DFT results

r²SCAN gives TlBS2 (R-3m) a net magnetization of 0.0 μB/atom.
r²SCAN gives tetragonal Heusler SnFeRh2 a density ρ of 10.57 g cm⁻³, a signed distance to the hull of all other phases (positive above) of -22 meV/atom, a cohesive energy of 5.09 eV atom⁻¹ and a density of states at the Fermi energy of 0.26 per eV per atom.
r²SCAN+rVV10 predicts that Bi3Ba6O2 (I4/mmm) has a G-modulus of 14 GPa and a Young's modulus of elasticity of 37 GPa.
r²SCAN predicts that Ta4Ni2C (Fd-3m) has a density ρ of 14.47 g cm⁻³, a signed distance to the hull of all other phases (positive above) of -4 meV/atom, a cohesive energy of 7.43 eV atom⁻¹ and a density of states at the Fermi energy of 0.88 per eV per atom.
r²SCAN predicts that Be2CaP2 (P-3m1) has a G-modulus of 66 GPa and a Young's modulus of elasticity of 156 GPa.
derived from perturbation theory for the dielectric response (r²SCAN) gives SnCdLi2S4 (Pmn21) a largest principal refractive index of 2.18 and a mean Born effective charge Z* of tin of 2.93 e.
the Bethe-Salpeter equation (on r²SCAN's bands) gives Al2Ca4Si2O11 (R-3c) a BSE binding energy of the lowest singlet exciton of 0.510 eV, an energy of the first bright exciton relative to the lowest singlet exciton of 0.000 meV and an E(first non-dark singlet) − E(S_1) of 0.000 meV.
HSE gives Ag2Se (Pnma) a calculated minimum direct band gap of 0.37 eV. Experimentally, Ag2Se (β, orthorhombic, P212121) has a band gap of 0.15 eV (bulk).